Computed values

PET-OMat-S (machine-learned potential) run on ordered Sb2Se0.25S1.25Te1.5 [Cm] (remark: doubtful: it includes the strain energy of another functional's geometry) finished: energy relative to the composition-weighted average of Sb4Se3Te3 and Sb4S3Te3 in their R3m forms = -1.201 meV atom⁻¹